Simulation summary

Crystal  Space group  Case  Method  Remark  Number density of defects degrading the 300 K lattice thermal conductivity by 10% [per cm³]  Number density of defects degrading the 300 K lattice thermal conductivity by 50% [per cm³]
β-Ga2O3  C2/m  P on O's site, threefold (two tetrahedral Ga neighbors) O site, charge +1, P relaxed off the site, no free-carrier scattering, averaged over directions  r2SCAN + T-matrix and Boltzmann transport  this method missed its lab check on dopants that give free carriers; the defect's scattering is probably a little low  3.7e+19  7.6e+20